First-principles data

With RPBE+D3, we obtain for a neutral In vacancy in InGa3P4 (R3m) (32-atom cell, from the pure elements) (remark: doubtful: it includes the strain energy of another functional's geometry) a formation energy of 2.99 eV.
Calculations on neutral interstitial Al in tetragonal ordered Al0.5Ga0.5F3 (No. 123) (32-atom cell, from the pure elements) with DFT (PBEsol) yield a formation energy of 3.70 eV.
Calculations on a neutral H interstitial defect in tetragonal scandium nitride (ScN) (No. 139) (under +1.6% of biaxial strain in the (001) plane, 32-atom cell, N-rich) with DFT (PBEsol) yield a formation energy of 0.65 eV.
With DFT (PBEsol), we obtain for a neutral C monovacancy in trigonal Ti2HfCN2 (No. 164) (24-atom cell, from the pure elements) (remark: doubtful: it includes the strain energy of another functional's geometry) a formation energy of 1.34 eV.
With DFT (PBE), we obtain for neutral antisite Zr on the Hf sublattice (site 4 of 4) in monoclinic ZrHf2N4 (No. 6) (28-atom cell, from the pure elements) a formation energy of 0.11 eV.
Calculations on a neutral Ga monovacancy (site 2 of 2) in trigonal Ga5AlN6 (No. 157) (36-atom cell, from the pure elements) with PBE+D3(BJ) (remark: doubtful: it includes the strain energy of another functional's geometry) yield a formation energy of 7.67 eV.
With PBE+D3(BJ), we obtain for neutral antisite Al on the Ga sublattice (site 2 of 5) in monoclinic Ga5AlPAs5 (No. 6) (24-atom cell, from the pure elements) (remark: doubtful: it includes the strain energy of another functional's geometry) a formation energy of -0.25 eV.
With DFT (PBEsol), we obtain for a neutral O vacancy (3-fold site) in monoclinic HfO2 (P21/c) (24-atom cell, Hf-rich) a formation energy of 1.16 eV.
With PBE+D3(BJ), we obtain for a neutral H interstitial defect in rhombohedral GaAlO3 (No. 155) (40-atom cell, from the pure elements) (remark: doubtful: it includes the strain energy of another functional's geometry) a formation energy of 3.49 eV.
With r2SCAN meta-GGA, we obtain for a neutral Pb monovacancy in tetragonal Ru4Pb4O13 (No. 119) (42-atom cell, from the pure elements) (remark: doubtful: it includes the strain energy of another functional's geometry) a formation energy of 2.31 eV.
With r2SCAN+SOC, we obtain for a neutral Sc monovacancy in cubic Lu3ScS4 (No. 221) (32-atom cell, from the pure elements) (remark: doubtful: it includes the strain energy of another functional's geometry) a formation energy of 0.22 eV.
With DFT (PBEsol), we obtain for a neutral Sb monovacancy (site 4 of 4) in a sheet of Sb4AsTe4Br (20-atom cell, from the pure elements) a formation energy of 1.25 eV.